| compound | case | functional | remark | adsorption energy (negative if bound) [eV] |
|---|---|---|---|---|
| EtOH adsorbed on Si0.5Ge0.5(100)-(2×1), with one Cl on each dimer atom | coverage 0.82 per nm², intact | HSE06-D3//r2SCAN+rVV10 | not checked against measurements; one random arrangement of the alloy | -0.31 |